Calculated properties

Al8Pd4La (I4/mmm, tetragonal) by r2SCAN meta-GGA -> bare intraband plasma frequency ħω_p 4.48 eV, minimum unscreened ħω_p over polarizations 4.13 eV, lowest plasmon excitation energy 15.16 eV, −ε′/ε″ (633 nm) 0.14, solar-weighted absorptance of an optically thick sample 40 %, luminous transmittance T_lum for a 10 nm thin film 25 %
BiSn2Pd8 (C2/m, monoclinic) by r2SCAN meta-GGA -> bare intraband plasma frequency ħω_p 5.03 eV, minimum unscreened ħω_p over polarizations 4.59 eV, −ε′/ε″ (633 nm) 0.33, solar-weighted absorptance of an optically thick sample 36 %, luminous transmittance T_lum for a 10 nm thin film 30 %, spectral width of the indefinite-permittivity range 0.00 eV
RhCoTe6 (R-3, rhombohedral) by r2SCAN meta-GGA -> bare intraband plasma frequency ħω_p 3.33 eV, minimum unscreened ħω_p over polarizations 2.99 eV, lowest plasmon excitation energy 18.27 eV, −ε′/ε″ (633 nm) 0.02, solar-weighted absorptance of an optically thick sample 38 %, luminous transmittance T_lum for a 10 nm thin film 15 %
V6FeCo (P4/mmm) by r2SCAN meta-GGA -> bare intraband plasma frequency ħω_p 3.80 eV, minimum unscreened ħω_p over polarizations 3.65 eV, lowest plasmon excitation energy 10.36 eV, −ε′/ε″ (633 nm) 0.18, solar-weighted absorptance of an optically thick sample 34 %, luminous transmittance T_lum for a 10 nm thin film 12 %
Zn5Pd4Zr (P4/mmm, tetragonal) by r2SCAN meta-GGA -> bare intraband plasma frequency ħω_p 5.14 eV, minimum unscreened ħω_p over polarizations 3.71 eV, lowest plasmon excitation energy 12.59 eV, −ε′/ε″ (633 nm) 0.84, solar-weighted absorptance of an optically thick sample 32 %, luminous transmittance T_lum for a 10 nm thin film 40 %
Ag12La (I4/mmm, tetragonal) by r2SCAN meta-GGA -> bare intraband plasma frequency ħω_p 4.32 eV, minimum unscreened ħω_p over polarizations 3.48 eV, lowest plasmon excitation energy 7.70 eV, −ε′/ε″ (633 nm) 1.4, solar-weighted absorptance of an optically thick sample 23 %, luminous transmittance T_lum for a 10 nm thin film 36 %
Bi3Pd12Mg (P4/mmm, tetragonal) by r2SCAN meta-GGA -> bare intraband plasma frequency ħω_p 2.36 eV, minimum unscreened ħω_p over polarizations 1.71 eV, −ε′/ε″ (633 nm) 0.08, solar-weighted absorptance of an optically thick sample 37 %, luminous transmittance T_lum for a 10 nm thin film 13 %, spectral width of the indefinite-permittivity range 0.00 eV
Al3Zr12Hf (P4/mmm, tetragonal) by r2SCAN meta-GGA -> bare intraband plasma frequency ħω_p 2.79 eV, minimum unscreened ħω_p over polarizations 2.33 eV, lowest plasmon excitation energy 16.26 eV, −ε′/ε″ (633 nm) 0.14, solar-weighted absorptance of an optically thick sample 37 %, luminous transmittance T_lum for a 10 nm thin film 20 %
Ti3RhIr2 (Cmmm) by r2SCAN meta-GGA -> bare intraband plasma frequency ħω_p 5.30 eV, minimum unscreened ħω_p over polarizations 4.68 eV, lowest plasmon excitation energy 13.25 eV, solar-weighted absorptance of an optically thick sample 42 %, luminous transmittance T_lum for a 10 nm thin film 16 %, spectral width of the indefinite-permittivity range 0.00 eV
ordered Ta0.2Nb0.8C (Immm, orthorhombic) by r2SCAN meta-GGA -> bare intraband plasma frequency ħω_p 7.44 eV, minimum unscreened ħω_p over polarizations 7.26 eV, lowest plasmon excitation energy 18.10 eV, −ε′/ε″ (633 nm) 0.36, solar-weighted absorptance of an optically thick sample 36 %, luminous transmittance T_lum for a 10 nm thin film 43 %
LaY4Rh5 (P4/mmm) by r2SCAN meta-GGA -> bare intraband plasma frequency ħω_p 4.24 eV, minimum unscreened ħω_p over polarizations 4.15 eV, lowest plasmon excitation energy 11.27 eV, −ε′/ε″ (633 nm) 0.40, solar-weighted absorptance of an optically thick sample 41 %, luminous transmittance T_lum for a 10 nm thin film 42 %
MnCrMo (Imma, orthorhombic) by r2SCAN meta-GGA -> bare intraband plasma frequency ħω_p 3.39 eV, minimum unscreened ħω_p over polarizations 2.86 eV, lowest plasmon excitation energy 10.48 eV, solar-weighted absorptance of an optically thick sample 37 %, luminous transmittance T_lum for a 10 nm thin film 11 %, spectral width of the indefinite-permittivity range 0.00 eV
AlPtPd2 (I4/mcm, tetragonal) by r2SCAN meta-GGA -> bare intraband plasma frequency ħω_p 4.92 eV, lowest plasmon excitation energy 17.56 eV, −ε′/ε″ (633 nm) 0.14, solar-weighted absorptance of an optically thick sample 37 %, luminous transmittance T_lum for a 10 nm thin film 17 %, spectral width of the indefinite-permittivity range 0.00 eV
Zn4CuLa2Si3 (P-4m2, tetragonal) by r2SCAN meta-GGA -> bare intraband plasma frequency ħω_p 2.88 eV, minimum unscreened ħω_p over polarizations 1.65 eV, lowest plasmon excitation energy 14.20 eV, solar-weighted absorptance of an optically thick sample 45 %, luminous transmittance T_lum for a 10 nm thin film 19 %, spectral width of the indefinite-permittivity range 0.00 eV
C14 Mn2Ti by r2SCAN meta-GGA -> bare intraband plasma frequency ħω_p 2.01 eV, lowest plasmon excitation energy 16.82 eV, solar-weighted absorptance of an optically thick sample 42 %, luminous transmittance T_lum for a 10 nm thin film 19 %, interband ε_2 averaged over 800–2500 nm 42
Mg7Y2 (Cmcm, orthorhombic) by r2SCAN meta-GGA -> bare intraband plasma frequency ħω_p 3.08 eV, minimum unscreened ħω_p over polarizations 2.91 eV, lowest plasmon excitation energy 11.10 eV, −ε′/ε″ (633 nm) 0.86, solar-weighted absorptance of an optically thick sample 29 %, luminous transmittance T_lum for a 10 nm thin film 29 %
La3Zn3In2 (Cmcm) by r2SCAN meta-GGA -> bare intraband plasma frequency ħω_p 2.31 eV, minimum unscreened ħω_p over polarizations 2.06 eV, lowest plasmon excitation energy 11.96 eV, −ε′/ε″ (633 nm) 0.07, solar-weighted absorptance of an optically thick sample 42 %, luminous transmittance T_lum for a 10 nm thin film 23 %
Al4AgPd3Ca2 (P-4m2, tetragonal) by r2SCAN meta-GGA -> bare intraband plasma frequency ħω_p 5.22 eV, minimum unscreened ħω_p over polarizations 4.37 eV, lowest plasmon excitation energy 11.97 eV, −ε′/ε″ (633 nm) 1.5, solar-weighted absorptance of an optically thick sample 23 %, luminous transmittance T_lum for a 10 nm thin film 39 %
Rh4NiMn3 (Pmmm, orthorhombic) by r2SCAN meta-GGA -> bare intraband plasma frequency ħω_p 4.61 eV, minimum unscreened ħω_p over polarizations 4.12 eV, lowest plasmon excitation energy 22.31 eV, solar-weighted absorptance of an optically thick sample 33 %, luminous transmittance T_lum for a 10 nm thin film 12 %, spectral width of the indefinite-permittivity range 0.00 eV
Ag4SeF3 (I4/mmm) by r2SCAN meta-GGA -> bare intraband plasma frequency ħω_p 2.63 eV, minimum unscreened ħω_p over polarizations 1.83 eV, lowest plasmon excitation energy 1.21 eV, extent of the optically clear region above the plasmon energy 0.02 eV, solar-weighted absorptance of an optically thick sample 72 %, luminous transmittance T_lum for a 10 nm thin film 88 %
IrNaAs (P4/nmm, tetragonal) by r2SCAN meta-GGA -> bare intraband plasma frequency ħω_p 3.59 eV, minimum unscreened ħω_p over polarizations 2.85 eV, lowest plasmon excitation energy 17.49 eV, solar-weighted absorptance of an optically thick sample 61 %, luminous transmittance T_lum for a 10 nm thin film 39 %, spectral width of the indefinite-permittivity range 0.00 eV
ScMgPdAg (F-43m) by r2SCAN meta-GGA -> bare intraband plasma frequency ħω_p 6.13 eV, lowest plasmon excitation energy 11.30 eV, −ε′/ε″ (633 nm) 0.77, solar-weighted absorptance of an optically thick sample 31 %, luminous transmittance T_lum for a 10 nm thin film 50 %, interband ε_2 averaged over 800–2500 nm 22
Sr2Rh3CuGa4 (P-4m2) by r2SCAN meta-GGA -> bare intraband plasma frequency ħω_p 4.35 eV, minimum unscreened ħω_p over polarizations 3.18 eV, lowest plasmon excitation energy 12.74 eV, −ε′/ε″ (633 nm) 0.57, solar-weighted absorptance of an optically thick sample 34 %, luminous transmittance T_lum for a 10 nm thin film 33 %
SrBiC2O6 (C2/c, monoclinic) by r2SCAN meta-GGA -> bare intraband plasma frequency ħω_p 2.41 eV, minimum unscreened ħω_p over polarizations 0.23 eV, lowest plasmon excitation energy 2.62 eV, extent of the optically clear region above the plasmon energy 1.01 eV, solar-weighted absorptance of an optically thick sample 66 %, luminous transmittance T_lum for a 10 nm thin film 99 %
IrCr4Mo (F-43m, cubic) by r2SCAN meta-GGA -> bare intraband plasma frequency ħω_p 3.54 eV, minimum unscreened ħω_p over polarizations 3.36 eV, lowest plasmon excitation energy 12.46 eV, −ε′/ε″ (633 nm) 0.13, solar-weighted absorptance of an optically thick sample 33 %, luminous transmittance T_lum for a 10 nm thin film 10 %
Pd2AuSn2 (P3m1) by r2SCAN meta-GGA -> bare intraband plasma frequency ħω_p 5.14 eV, minimum unscreened ħω_p over polarizations 4.05 eV, lowest plasmon excitation energy 12.59 eV, −ε′/ε″ (633 nm) 0.49, solar-weighted absorptance of an optically thick sample 37 %, luminous transmittance T_lum for a 10 nm thin film 25 %
Co2Zr2Y (I4/mmm, tetragonal) by r2SCAN meta-GGA -> bare intraband plasma frequency ħω_p 3.31 eV, minimum unscreened ħω_p over polarizations 3.15 eV, lowest plasmon excitation energy 14.28 eV, solar-weighted absorptance of an optically thick sample 45 %, luminous transmittance T_lum for a 10 nm thin film 18 %, spectral width of the indefinite-permittivity range 0.00 eV
AlZnAg2Sr (Imm2, orthorhombic) by r2SCAN meta-GGA -> bare intraband plasma frequency ħω_p 5.70 eV, minimum unscreened ħω_p over polarizations 4.56 eV, lowest plasmon excitation energy 9.65 eV, −ε′/ε″ (633 nm) 1.0, solar-weighted absorptance of an optically thick sample 27 %, luminous transmittance T_lum for a 10 nm thin film 31 %
Ga2In2Au3 (C2/m, monoclinic) by r2SCAN meta-GGA -> bare intraband plasma frequency ħω_p 6.13 eV, minimum unscreened ħω_p over polarizations 5.08 eV, lowest plasmon excitation energy 10.75 eV, −ε′/ε″ (633 nm) 0.76, solar-weighted absorptance of an optically thick sample 26 %, luminous transmittance T_lum for a 10 nm thin film 18 %
Rh2Ni (Immm, orthorhombic) by r2SCAN meta-GGA -> bare intraband plasma frequency ħω_p 5.69 eV, minimum unscreened ħω_p over polarizations 4.80 eV, lowest plasmon excitation energy 8.65 eV, −ε′/ε″ (633 nm) 0.86, solar-weighted absorptance of an optically thick sample 22 %, luminous transmittance T_lum for a 10 nm thin film 12 %
InRhHfMg (P4mm, tetragonal) by r2SCAN meta-GGA -> bare intraband plasma frequency ħω_p 3.28 eV, lowest plasmon excitation energy 13.25 eV, solar-weighted absorptance of an optically thick sample 44 %, luminous transmittance T_lum for a 10 nm thin film 21 %, spectral width of the indefinite-permittivity range 0.00 eV, interband ε_2 averaged over 800–2500 nm 34
Co2MnMgC (P4/mmm, tetragonal) by r2SCAN meta-GGA -> bare intraband plasma frequency ħω_p 2.67 eV, lowest plasmon excitation energy 16.05 eV, solar-weighted absorptance of an optically thick sample 50 %, luminous transmittance T_lum for a 10 nm thin film 28 %, interband ε_2 averaged over 800–2500 nm 23